formula	symmetry	case	theory	average lateral strain [%]
TiSSe	P-3m1, #164	ε_[1-100] = -2%, uniaxial	PBE+D3(BJ)	0.402
10H-carborundum	P3m1, #156	ε_[1-100] = +2%, uniaxial	r²SCAN	-0.253
ordered Cd0.5Zn0.5C2N2S2	I-4, #82	ε_[001] = -1.2%, uniaxial	GGA-PBEsol	0.255
CaSe2	I4/mmm, #139	ε_[001] = +1%, uniaxial	PBE+D3(BJ)	0.002
CSi3	P3m1, #156	ε_[0001] = +1%, uniaxial	GGA-PBE	-0.279
ordered Cd0.2Zn0.8Se	I-4m2, #119	ε_[110] = +1.6%, uniaxial	GGA-PBE	-0.584
Ni3Fe	I4/mmm	-0.75% uniaxial strain along [110]	GGA-PBE	0.207
Au4VO4	I-42m, #121	ε_[001] = +3%, uniaxial	GGA-PBEsol	-1.144